Computed values

According to PBEsol+DMFT, Na4TcO5 (I4) has a maximum dynamically screened moment of a d shell in the paramagnetic state of 0.845 Bohr magnetons and a maximum instantaneous local moment of a d shell of 1.750 Bohr magnetons.

According to PBEsol+DMFT, a (001) thin film of NiGaO3 (thickness ≈ 9 Å, indexed as {0001} in the underlying hexagonal cell, Sc substituted for the outermost Ga) has a maximum dynamically screened moment of a d shell in the paramagnetic state of 1.702 Bohr magnetons and a maximum instantaneous local moment of a d shell of 1.800 Bohr magnetons.

At the PBEsol+DMFT level, Cu3S2Cl2 (I213, No. 199) shows a maximum dynamically screened moment of a d shell in the paramagnetic state of 0.043 Bohr magnetons, a maximum instantaneous local moment of a d shell of 0.532 Bohr magnetons and a mass enhancement factor of 1.039.

According to PBEsol+DMFT, Mn3Pt12Sn (P4/mmm, No. 123) has a maximum dynamically screened moment of a d shell in the paramagnetic state of 3.938 Bohr magnetons and a maximum instantaneous local moment of a d shell of 4.044 Bohr magnetons.

According to PBEsol+DMFT, neutral interstitial Mn (Mn(i)) in SrB2MnO6 (R-3, No. 148) (supercell of 40 atoms) has a maximum dynamically screened moment of a d shell in the paramagnetic state of 4.774 Bohr magnetons and a maximum instantaneous local moment of a d shell of 4.796 Bohr magnetons.

According to PBEsol+DMFT, Co substituting for Nb in NbTe4 (C2/c) (1 in 6) has a maximum dynamically screened moment of a d shell in the paramagnetic state of 2.500 Bohr magnetons and a maximum instantaneous local moment of a d shell of 2.648 Bohr magnetons.

At the PBEsol+DMFT level, an I atom occupying a Br lattice site (I(Br)) (site 1 of 2) in Na2PbMnBr6 (R3, No. 146) (1 of 18 replaced) shows a maximum dynamically screened moment of a d shell in the paramagnetic state of 4.876 Bohr magnetons and a maximum instantaneous local moment of a d shell of 4.889 Bohr magnetons.

According to PBEsol+DMFT, a Mg atom occupying a Ca lattice site (Mg(Ca)) in CaTi2O4 (Cmcm, No. 63) (1 of 6 replaced) has a maximum dynamically screened moment of a d shell in the paramagnetic state of 0.256 Bohr magnetons and a maximum instantaneous local moment of a d shell of 1.346 Bohr magnetons.

According to PBEsol+DMFT, manganese aluminum boride MAB phase has a maximum dynamically screened moment of a d shell in the paramagnetic state of 0.503 Bohr magnetons and a maximum instantaneous local moment of a d shell of 1.875 Bohr magnetons.

According to PBEsol+DMFT, W substituting for Ti in L12 TiAl3 (Pm-3m) (12.5% W) has a maximum dynamically screened moment of a d shell in the paramagnetic state of 0.175 Bohr magnetons and a maximum instantaneous local moment of a d shell of 1.657 Bohr magnetons.

According to PBEsol+DMFT, a Pd atom occupying a Mg lattice site (Pd(Mg)) in Mg2C (dimagnesium carbide) (Fm-3m, No. 225) (with 3.85% palladium) has a maximum dynamically screened moment of a d shell in the paramagnetic state of 0.038 Bohr magnetons and a maximum instantaneous local moment of a d shell of 0.490 Bohr magnetons.

According to PBEsol+DMFT, the (101) face of Sc5Co4Ga (P4/mmm, No. 123) (9.2 Å thick layer) has a maximum dynamically screened moment of a d shell in the paramagnetic state of 0.748 Bohr magnetons, a maximum instantaneous local moment of a d shell of 1.524 Bohr magnetons and a mass enhancement factor of 1.658.

At the PBEsol+DMFT level, corundum-type titanium(III) oxide (R-3c, No. 167) shows a maximum dynamically screened moment of a d shell in the paramagnetic state of 0.176 Bohr magnetons, a maximum instantaneous local moment of a d shell of 1.338 Bohr magnetons and a mass enhancement factor of 1.381.

According to PBEsol+DMFT, the (001) surface of Nb (Cccm) (4.8 Å film) has a maximum dynamically screened moment of a d shell in the paramagnetic state of 0.150 Bohr magnetons, a maximum instantaneous local moment of a d shell of 1.758 Bohr magnetons and a mass enhancement factor of 1.133.

According to PBEsol+DMFT, Co4Pt3 (I4/mmm) has a maximum dynamically screened moment of a d shell in the paramagnetic state of 1.247 Bohr magnetons, a maximum instantaneous local moment of a d shell of 1.786 Bohr magnetons and a mass enhancement factor of 3.044.

According to PBEsol+DMFT, the (101) face of BaRh2B2 (I4/mmm, No. 139) (3.7 Å thick layer) has a maximum dynamically screened moment of a d shell in the paramagnetic state of 0.043 Bohr magnetons, a maximum instantaneous local moment of a d shell of 1.172 Bohr magnetons and a mass enhancement factor of 1.030.

At the PBEsol+DMFT level, a Mn atom occupying a Co lattice site (Mn(Co)) (site 1 of 2) in C14 TaCo2 (1 of 24 replaced) shows a maximum dynamically screened moment of a d shell in the paramagnetic state of 1.425 Bohr magnetons and a maximum instantaneous local moment of a d shell of 2.438 Bohr magnetons.

According to PBEsol+DMFT, Ti3MoC2N2 (C2, No. 5) has a maximum dynamically screened moment of a d shell in the paramagnetic state of 0.157 Bohr magnetons, a maximum instantaneous local moment of a d shell of 1.725 Bohr magnetons and a mass enhancement factor of 1.135.

At the PBEsol+DMFT level, a Zr atom occupying an In lattice site (Zr(In)) in D019 Ti3In (P63/mmc, No. 194) (with 25% zirconium) shows a maximum dynamically screened moment of a d shell in the paramagnetic state of 0.220 Bohr magnetons and a maximum instantaneous local moment of a d shell of 1.691 Bohr magnetons.

According to PBEsol+DMFT, Fe substituting for Ti (12-fold site) in Ti3B4 (Immm) (6.67% Fe) has a maximum dynamically screened moment of a d shell in the paramagnetic state of 0.873 Bohr magnetons and a maximum instantaneous local moment of a d shell of 2.012 Bohr magnetons.

According to PBEsol+DMFT, Rh2Pt (P-3m1) has a maximum dynamically screened moment of a d shell in the paramagnetic state of 0.176 Bohr magnetons, a maximum instantaneous local moment of a d shell of 1.315 Bohr magnetons and a mass enhancement factor of 1.186.

According to PBEsol+DMFT, the (110) surface of Hf4VN4 (I4/m) (9.8 Å film) has a maximum dynamically screened moment of a d shell in the paramagnetic state of 0.835 Bohr magnetons, a maximum instantaneous local moment of a d shell of 1.996 Bohr magnetons and a mass enhancement factor of 1.477.

According to PBEsol+DMFT, the (11-20) face of AgCu3Ni2Sn2 (R-3m, No. 166) (6.4 Å thick layer) has a maximum dynamically screened moment of a d shell in the paramagnetic state of 0.095 Bohr magnetons, a maximum instantaneous local moment of a d shell of 0.949 Bohr magnetons and a mass enhancement factor of 1.271.

At the PBEsol+DMFT level, a Fe atom occupying a Si lattice site (Fe(Si)) in CdI2-type silicon disulfide (P-3m1, No. 164) (1 of 9 replaced) shows a maximum dynamically screened moment of a d shell in the paramagnetic state of 2.169 Bohr magnetons and a maximum instantaneous local moment of a d shell of 2.505 Bohr magnetons.